Compound	Symmetry	System	Functional	Remark	Substitution energy E_sub [eV]
Ag2GaInSe2Te2	C2, #5	Br on the Se site (Br_Se), 1 out of 8	r2SCAN+rVV10	doubtful: it includes the strain energy of another functional's geometry	0.66
PtTe2	P-3m1, #164	Fe on the Pt site (Fe_Pt), 1 out of 9	PBEsol	-	0.67
Mo2RuTi2	I4/mmm, #139	Sc on the Ti site (Sc_Ti), 1 out of 10	PET-MAD-S 1.6 (machine-learned potential)	-	0.63
Cu2GeHgSe2Te2	C2, #5	As on the Te site (As_Te), 1 out of 8	MACE-MPA-0 (machine-learned potential)	-	0.46
HfS4V	P-3m1, #164	Sb on the Hf site (Sb_Hf), 1 out of 6	HSE06+D3(BJ)	doubtful: it includes the strain energy of another functional's geometry	5.53
CdGeO4Zn	I2_12_12_1, #24	Sn on the Ge site (Sn_Ge), 1 out of 4	PBEsol	-	0.98
Cu2ZnSnS4	I-42m	Co substituting for Cu, 1 in 8	SevenNet-l3i5+D3(BJ) (machine-learned potential)	-	0.40
F6HgNaRb2	I4/m, #87	Cs on the Rb site (Cs_Rb), 1 out of 6	vdW-DF3-opt1	doubtful: it includes the strain energy of another functional's geometry	-0.13